{"formula": "Si", "case": "O interstitial paired with an Au substitutional, charge 0, spin 1/2, about Cs symmetry, nucleus: Si with 3 Si at 2.33 to 2.40 Å and 1 Au at 2.37 Å, 4.11 Å from the atom with the most spin", "xc": "PBEsol on HSE06 geometries", "remark": "the isotropic part lacks core polarization", "Si-29 contact hyperfine constant [MHz]": 7.75, "²⁹Si dipolar hyperfine coupling T (A∥ = a_iso + 2T) [MHz]": 0.60}
{"formula": "Al substituting for Si at the Σ5 (210)[001] symmetric tilt grain boundary in fluorite NiSi2", "case": "substituting on the most compressed Si site, one solute atom per 1.30 nm²", "xc": "DFT (r2SCAN)", "remark": "not checked against measurements", "impurity segregation energy with respect to a substitutional lattice site in bulk NiSi2 (negative if bound) [eV]": 0.23}